First-principles data

According to mBEEF, the (010) surface of AgInZrTe3 [P21/m] (10.2 Å film) (remark: doubtful: it includes the strain energy of another functional's geometry) has a surface energy σ of 0.3 J/m².